* CeO2 in Fm-3m, fluorite-type structure, in shear on (001) along [110], other stresses relaxed: r2SCAN meta-GGA interatomic distance of the most elongated Ce-O neighbor pair at 0% applied shear strain 2.356 Å, interatomic distance of the most elongated Ce-O neighbor pair at 1.4% applied shear strain 2.370 Å, interatomic distance of the most elongated Ce-O neighbor pair at 3.5% applied shear strain 2.392 Å, interatomic distance of the most elongated Ce-O neighbor pair at 7% applied shear strain 2.431 Å, interatomic distance of the most elongated Ce-O neighbor pair at 10.5% applied shear strain 2.472 Å, interatomic distance of the most elongated Ce-O neighbor pair at 14% applied shear strain 2.516 Å